C_O-H complex near the a-HfO2/a-InGa3Zn2O8 interface, 1.9 Å into the a-InGa3Zn2O8 from interface 1; TASK (remark: one site in one model; one charge is only metastable; the glass itself may hold the carrier; the passivant doesn't stay bonded at the defect; includes a wider rearrangement of the stack; its depth differs with its charge; the same calculation in HSE06 missed its lab check); transition level above valence band of amorphous InGa3Zn2O8 (+5/+4): 2.92 eV